surface-hydroxylated m-ZrO2(-111) (4.5 OH_br/nm²), C atom (bonded to H, O and C, and to O of the surface) of intact adsorbed butanal, θ = 0.75 nm⁻² by HSE06 ΔSCF on r2SCAN+rVV10 geometries (remark: not checked against measurements; a bond of the surface opens) → core-level C 1s binding-energy shift (relative to C bonded to H, O and C in gaseous butanal) -1.34 eV
niobium arsenide (space group I41md, no. 109), free-standing 2.95 nm thick (001) film, non-symmetric slab, 20 layers of atoms with niobium topmost, at 300 K, current parallel to the less resistive <100> axis in the film plane by PBEsol on rescaled r2SCAN geometries (remark: not checked against measurements) → G_ball/W (ΔEF = -0.2 eV) 13.2 G₀/nm, G_ball/W (ΔEF = -0.1 eV) 11.3 G₀/nm, G_ball/W (ΔEF = +0.1 eV) 6.75 G₀/nm, G_ball/W (ΔEF = +0.2 eV) 6.78 G₀/nm
amorphous In-Zn-O with In:Zn = 1:2, O atom (bonded to 1 In and 3 Zn at 1.94 to 2.35 Å), sample 5, generated by quenching, no defect introduced by LAK on r2SCAN geometries (remark: such values missed their lab check; a learned potential made the glass) → ¹⁷O C_Q -2.98 MHz
amorphous In-Ga-O with In:Ga = 1:5, O atom (bonded to 3 Ga; 2.48 Å from the defect) at an O vacancy (charge +2; the missing O was bonded to 3 Ga; nearest metals Ga at 1.7 Å, Ga at 2.1 Å, Ga at 2.2 Å, Ga at 2.5 Å and Ga at 3.3 Å) by r2SCAN (remark: such values missed their lab check; a learned potential made the glass) → ¹⁷O C_Q 3.84 MHz, ηQ 0.85
RuCl4 adsorbed on Al/Ru-terminated RuAl(110) by rev-vdW-DF2 (remark: this method missed its lab check on binding energies) → harmonic-oscillator adsorption free energy at 10 Pa, 200 °C -4.44 eV, harmonic-oscillator adsorption free energy at 10 Pa, 300 °C -4.15 eV, harmonic-oscillator adsorption free energy at 10 Pa, 400 °C -3.86 eV
C-type yttrium oxide, nearest-neighbor Si(Y)–Si(Y) pair, charge +2, C1 symmetry, local vibrational mode: the 3rd highest of 8 by RPBE at r2SCAN's lattice (remark: its lab check passed, but had no case like this) → harmonic frequency ω 770 1/cm
polar orthorhombic (Pca21) Hf0.25Zr0.75O2 with Sr on 6.25% of the cation sites and compensating vacancies on 3.12% of the O sites, stress-free, one quasi-random Zr23Hf7Sr2O62 cell, single domain, axis 1 the long one and 3 along the polarization as counted from fluorite by HSE06 (remark: not checked against measurements) → C11 324 GPa, C22 352 GPa, C33 361 GPa, C23 115 GPa, C13 99 GPa, C12 124 GPa
amorphous Zr2Al2O7, reaction Al-O + HCl → Al-Cl + H-O of one molecule with one Al-O bond, at one 1.78 Å bond picked for a low transition state, with the attacked Al bonded to 4 O, and the leaving O to 1 Al and 2 Zr at angles of 93° and 104° to the bond by r2SCAN on r2SCAN+rVV10 geometries (remark: the same calculation in r2SCAN+rVV10 missed its lab check on reaction energies; a learned potential made the glass; other bonds change too; the search is unsure in glasses with a metal; the molecule falls apart with no barrier; the attacked bond doesn't fully break) → reaction energy relative to the gas-phase molecule and the pristine glass (negative = exothermic) 0.30 eV
amorphous In-Ga-O with In:Ga = 1:2, In atom (bonded to 6 O; 2.66 Å from the defect) at interstitial H (charge -1; as a hydroxyl; nearest metals Ga at 2.5 Å, In at 2.7 Å, Ga at 3.1 Å, In at 3.2 Å and Ga at 3.2 Å) by r2SCAN (remark: not checked against measurements; a learned potential made the glass; the structure isn't a minimum in HSE06; metals trap two of the electrons, and in HSE06 such forms are almost never as stable as charge +1; includes a lasting rearrangement of the glass; without the cell's charged background, about 0.2 eV higher per unit of positive charge; with the core hole its sign may differ) → initial-state ΔBE(In 1s) vs. the In mean in the defect-free film -0.59 eV, initial-state In 1s core-level shift (CLS) from the same atom's binding energy in the pristine structure -0.56 eV
antipolar o-Hf0.5Zr0.5O2 (211) film (Pbca, freestanding, 5 cation layers thick), uncapped, strained -1.5% along both in-plane axes, Hf and Zr each occupying every other cation plane, face indexed on a 10.0 × 5.2 × 5.1 Å lattice by r2SCAN+rVV10 (remark: this method missed its lab check) → percent change in the distance between cation planes 1 and 2 with respect to the bulk (counting from the side with the higher vacuum level) 0.4 %, percent change in the distance between cation planes 2 and 3 with respect to the bulk (counting from the side with the higher vacuum level) 0.2 %, percent change in the distance between cation planes 3 and 4 with respect to the bulk (counting from the side with the higher vacuum level) 0.2 %, percent change in the distance between cation planes 4 and 5 with respect to the bulk (counting from the side with the higher vacuum level) 0.5 %
α-alumina (space group R-3c, no. 167), nearest-neighbor N(O)–Si(Al) pair, global-minimum configuration found for each charge state by HSE06 (remark: not checked against measurements) → CTL (0/-2) referenced to the valence band edge, cell volume changed hydrostatically by -1.5% 7.480 eV, CTL (0/-2) referenced to the valence band edge, cell volume changed hydrostatically by +1.5% 7.160 eV, CTL (0/-2) referenced to the valence band edge, -2% in-plane biaxial strain on (001) 7.631 eV, CTL (0/-2) referenced to the valence band edge, +2% in-plane biaxial strain on (001) 6.769 eV, defect level E(0/-2) − Ev in the most stable orientation, uniaxially stressed along [100] to -1% strain 7.375 eV, defect level E(0/-2) − Ev in the most stable orientation, uniaxially stressed along [100] to +1% strain 7.224 eV
bare rutile SnO2(110), surface O atom (bonded to H and 2 Sn; level with the adsorbate-free surface's top heavy atom) beside reacted acetic acid (split into C2H3O2 (on Sn) and H (on O)), coverage 0.78 per nm² by r2SCAN ΔSCF on r2SCAN+rVV10 geometries (remark: its lab check passed, but had no case like this; other products may be lower) → BE(O 1s) relative to E_vac of the surface prior to adsorption (single-line experimental calibration) 538.72 eV, O 1s binding energy shift relative to the substrate peak 1.78 eV, initial-state contribution to the O 1s core-level shift relative to the substrate peak 0.73 eV, ΔBE_final(O 1s) vs. substrate peak 1.05 eV
OH-terminated α-cristobalite SiO2(101) with 4.9 single Si-OH groups per nm², band of the bend of OH bonded to Si (mixed with the Si-O stretch of OH bonded to Si; the higher in wavenumber of 2 such; one mode per cell) at the reacting site after the step O-SiMe3* + ZrCl4 → O-ZrCl3* + SiMe3Cl (earlier: SiMe3(NMe2) binds at O-H and loses NMe2 as HNMe2), A_cell = 1.6 nm² by r2SCAN+rVV10 (remark: such values missed their lab check in r2SCAN+rVV10; the product may have lower forms) → harmonic frequency ω 915 1/cm
bare (10-10)-oriented GaN surface, ordered monolayer of the carboxylic acid C7H5F9O2 (R-COOH → RCOO* + H*, R = 1H,1H,2H,2H-perfluorohexyl, H* on a surface anion), molecules packed at 3.04 per nm², 1 to a cell by r2SCAN+rVV10 on rev-vdW-DF2 geometries (remark: not checked against measurements) → per-molecule reaction energy ΔEr (from the uncoated surface and gaseous reactant, ΔEr < 0 favorable) -4.35 eV
Ti2AlC (space group P63/mmc, no. 194), P(i), p(PH3) = p(H2) = 1 bar, assuming no compound formation by PBEsol on rescaled r2SCAN geometries (remark: not checked against measurements; beyond the dilute limit, so only a formal value) → log10 of the equilibrium concentration of dissolved P in atoms per host atom at 100 °C 9.4, log10 of the equilibrium concentration of dissolved P in atoms per host atom at 400 °C 5.5, log10 of the equilibrium concentration of dissolved P in atoms per host atom at 800 °C 3.8
3C-SiC (space group F-43m), vanadium (V, which isn't a vacancy) on Si's site, net spin 0 μB at charge +1 and 1 μB at charge 0 by HISS + one-dimensional multiphonon theory with HSE06 coupling (remark: other routes probably dominate; such values missed their lab check badly, and real capture can be far faster) → direct nonradiative multiphonon hole capture cross section at room temperature, initial charge state 0 7.4e-23 cm²